At the r²SCAN level, interstitial N in HgZn3O4 (Pmn21) shows a V(host + one N atom) − V(host) of 15.3 Å3 and a change in the cell's net magnetic moment due to a single nitrogen interstitial of 2 Bohr magnetons.

According to r²SCAN, the point defect N$_{\mathrm{i}}$ in MoTi$_{3}$C$_{3}$ (#63) has a V(host + one N atom) − V(host) of 1.4 Å3 and a change in the cell's net magnetic moment due to a single nitrogen interstitial of 0.00 Bohr magnetons.